Task: estimate the r²SCAN result for Fe4NiRh (space group C2/m).
Answer: μ_0M_s 2.15 T and spin polarization P at the Fermi energy -68 %

Task: estimate the r²SCAN result for Ti2VIr (space group Fm-3m).
Answer: μ_0M_s 0.37 T and spin polarization P at the Fermi energy -83 %

Task: estimate the r²SCAN result for BiPuO$_4$ (space group I4$_1$/amd).
Answer: μ_0M_s 0.44 T and spin polarization P at the Fermi energy 89 %

Q: What does r²SCAN give for Fr$_2$AmF$_7$ (space group C2/c)?
A: The μ_0M_s is 0.25 T.

Q: What does r2SCAN+rVV10 give for LaCeSe$_2$S (space group Cmcm)?
A: The μ_0M_s is 0.083 T and the spin polarization P at the Fermi energy is 86 %.

Task: estimate the r2SCAN+rVV10 result for La$_7$AsCl$_{12}$ (space group R$\bar{3}$).
Answer: μ_0M_s 0.004 T and spin polarization P at the Fermi energy 7 %

Task: estimate the r²SCAN result for VNi$_4$Pt$_4$ (space group I4/mmm).
Answer: μ_0M_s 0.25 T and spin polarization P at the Fermi energy -54 %

Task: estimate the r2SCAN+U result for Sr$_2$V$_2$OF$_{10}$ (space group Cmce).
Answer: μ_0M_s 0.11 T and spin polarization P at the Fermi energy 100 %

Q: What does r²SCAN give for TaFeRuPt (space group Pmmm)?
A: The μ_0M_s is 0.54 T and the spin polarization P at the Fermi energy is -54 %.

Q: What does r²SCAN give for Sc$_6$AuAl$_3$ (space group P2$_1$/m)?
A: The μ_0M_s is 0.061 T and the spin polarization P at the Fermi energy is 8 %.

Q: What does r²SCAN give for Sc$_4$CBi$_2$ (space group I4/mmm)?
A: The μ_0M_s is 0.087 T and the spin polarization P at the Fermi energy is 25 %.

Q: What does r²SCAN give for monoclinic Ag1 F6 K2 Rb1 (space group #14)?
A: The μ_0M_s is 0.13 T.

Task: estimate the r²SCAN result for Ba3VO6 (space group Cmc21).
Answer: μ_0M_s 0.059 T

Task: estimate the r²SCAN result for LaRu3Ga2 (space group P6/mmm).
Answer: μ_0M_s 0.26 T and spin polarization P at the Fermi energy -19 %

Q: What does r²SCAN give for FePd$_5$Al$_2$ (space group Pbam)?
A: The μ_0M_s is 0.38 T and the spin polarization P at the Fermi energy is -47 %.

Q: What does r2SCAN+U+rVV10 give for Rb2MnFeCl6 (space group Immm)?
A: The μ_0M_s is 0.047 T.

Task: estimate the r²SCAN result for Fe$_2$Pd$_7$ (space group Fmmm).
Answer: μ_0M_s 0.81 T and spin polarization P at the Fermi energy -44 %

Task: estimate the r2SCAN+U+rVV10 result for Cs4CoCl6 (space group Cc).
Answer: μ_0M_s 0.087 T

Q: What does r²SCAN give for LaMg2Ni9 (space group R-3m)?
A: The μ_0M_s is 0.23 T and the spin polarization P at the Fermi energy is -50 %.

Q: What does r2SCAN+rVV10 give for Fr$_2$TaI$_6$ (space group I4/mmm)?
A: The μ_0M_s is 0.030 T.

Task: estimate the r²SCAN result for V6Mn5Ni (space group Immm).
Answer: μ_0M_s 0.072 T and spin polarization P at the Fermi energy -12 %

Q: What does r2SCAN+U give for LaCe$_2$O$_4$I (space group P4/mmm)?
A: The μ_0M_s is 0.14 T.

Q: What does r2SCAN+rVV10 give for K$_2$Np$_2$HfSe$_6$ (space group C2/m)?
A: The μ_0M_s is 0.28 T.

Q: What does r²SCAN give for UNTe (space group P4/nmm)?
A: The μ_0M_s is 0.18 T and the spin polarization P at the Fermi energy is 98 %.

Task: estimate the r2SCAN+U result for Co3Mn2Cr3O16 (space group Cm).
Answer: μ_0M_s 0.73 T

Task: estimate the r²SCAN result for TaFe4Zn (space group F-43m).
Answer: μ_0M_s 1.10 T and spin polarization P at the Fermi energy 36 %

Task: estimate the r2SCAN+rVV10 result for Cs$_2$KSb$_2$ (space group C2/c).
Answer: μ_0M_s 0.049 T and spin polarization P at the Fermi energy -99 %

Task: estimate the r²SCAN result for La$_5$In$_2$Sb (space group I4/mcm).
Answer: μ_0M_s 0.019 T and spin polarization P at the Fermi energy 11 %

Q: What does r²SCAN give for Rb2Cd3ScF12 (space group R-3m)?
A: The μ_0M_s is 0.033 T and the spin polarization P at the Fermi energy is -41 %.

Task: estimate the r²SCAN result for Ni$_2$Pd$_9$Ag (space group P4/mmm).
Answer: μ_0M_s 0.31 T and spin polarization P at the Fermi energy -45 %

Task: estimate the r2SCAN+rVV10 result for Rb$_2$ScUSe$_4$ (space group P2/m).
Answer: μ_0M_s 0.15 T and spin polarization P at the Fermi energy 99 %

Task: estimate the r²SCAN result for VCo$_2$Pt (space group P4/mmm).
Answer: μ_0M_s 0.21 T and spin polarization P at the Fermi energy -90 %